{"formula": "pristine Ag(111)", "case": "ordered monolayer of the thiol C6H6S (R-SH → RS* + ½ H2, R = phenyl), 3.97 molecules per square nanometre, with 2 in the computational cell", "xc": "optB88-vdW on rev-vdW-DF2 geometries", "remark": "this kind of calculation missed its lab check; without the metal adatoms that real thiolates bind; such changes were mostly too negative; noisy by about 0.05 eV", "change in work function on coating [eV]": -0.50}